## aluminum (Al) [Fm-3m, #225], isolated 5.07 nm thick (111) slab, 22-atomic-layer-thick film
RPBE on rescaled r2SCAN geometries results
remark: this method missed its lab check on elements' work functions
workfunction ϕ: 3.99 eV

## a 6-atom Fe cluster on monolayer WSe2, lowest form found, unreacted with the surface
PBEsol results
remark: the same calculation in r2SCAN+rVV10 missed its lab check; a much lower form may have been missed; rests on an intact structure that is metastable against reacting with the surface
fragmentation energy into adsorbed clusters of 4 and 2 atoms: 3.48 eV

## c-silicon, Pt(Si), overall spin moment 1 μB when the defect charge is +1, 0 μB when it is 0
HISS results
remark: the spin is unsure; such values missed their lab check
photon energy of vertical emission on electron capture at charge +1, if radiative: 0.78 eV
vertical electron photoionization energy of the defect in charge state 0: 1.15 eV
Eem for hole capture at q = 0 (vertical, if radiative): 0.27 eV
optical ionization energy (vertical) for hole detrapping from charge +1: 0.64 eV

## zinc-blende boron phosphide, O(P), 1×10²⁰ cm⁻³ defects in the -1 charge state, O displaced from the lattice site on relaxation, without phonon–carrier scattering
r2SCAN + T-matrix and Boltzmann transport results
remark: this method missed its lab check on dopants that give free carriers
κL (300 K, defect mass perturbation only): 390 W/mK
κL (300 K, defect IFC perturbation only): 147 W/mK

## gas-phase dissociative electron attachment e⁻ + IMe → C5H7N2 (SMILES [CH2]n1[c-][n+](C)cc1) + H⁻, parent molecule: 1,3-dimethylimidazol-2-ylidene
ωB97M-V//ωB97X-D3(BJ) results
remark: not checked against measurements
thermochemical threshold at 0 K: 3.28 eV

## MgCl2 (10-14), reaction Mg* + Cl* + NH3(g) → Mg(NH2)* + HCl(g) at a top Mg atom (originally bonded to 5 Cl), surface area of 1.56 nm² per cell
ωB97M-V//r2SCAN+rVV10 results
remark: not checked against measurements
energy change on ligand uptake: 0.97 eV

## gaseous AlCl2(NEt2)⁻, doublet, anion of: dichloro(diethylamido)aluminium
ωB97X-D3(BJ) results
E_ZPE: 3.856 eV

## thermal ALD of iridium on the Ir(111) surface from sequential doses of (methylcyclopentadienyl)(1,3-cyclohexadiene)iridium(I) and N2H4, doses: 10 Pa for 2 s then 100 Pa for 10 s, with 5 s purges, chd: 1,3-cyclohexadiene
a mean-field microkinetic model on r2SCAN+rVV10//rev-vdW-DF2 (worse than guessing on published processes) results
remark: this model missed its lab check; the model has no sink for the precursor's carbon, so any that stays limits growth; no growth of Ir, with solid C favoured; that may be false, as this functional puts deposition too far uphill
net GPC (Ir, 100 °C): 0.00 atoms/nm²
net GPC (Ir, 200 °C): 0.00 atoms/nm²

## bare zinc-blende ZnS(110), surface Zn atom (bonded to 4 S; 2.0 Å below the surface's top heavy atom; one of 6 alike)
r2SCAN+rVV10 results
shortest Zn–S bond length: 2.31 angstrom
longest Zn–S bond: 2.36 angstrom

## single Ca atom on a freestanding h-BN sheet, one layer thick, with one N atom removed
HSE06+rVV10 on r2SCAN+rVV10 geometries results
remark: the same calculation in r2SCAN+rVV10 missed its lab check
maximum binding energy over all sites, relative to the free atom (positive = bound): 1.23 eV
relative energy of the permeation transition state (reference: isolated atom): 2.52 eV
ΔE at the most stable site, relative to an adatom on the defect-free sheet: -1.01 eV
transition-state energy for passing through the sheet, relative to an adatom on the pristine sheet: 2.74 eV

## tantalum metal (Ta) [Im-3m, #229], uniaxial deformation normal to the (100) planes, Poisson effect suppressed
r2SCAN results
spacing of the Ta-Ta neighbours stretched most by the load at 15% strain in tension: 3.798 angstrom
spacing of the Ta-Ta neighbours stretched most by the load at 18% strain in tension: 3.897 angstrom

## reaction MoCp(CO)2(NO)(g) + 5 O2(g) → Mo(s) + 6 CO2(g) + CO(g) + 5/2 H2(g) + 1/2 N2(g)
ωB97M-V with measured sublimation enthalpies results
remark: this method missed its lab check
heat of reaction at 298 K (ΔH): -23.53 eV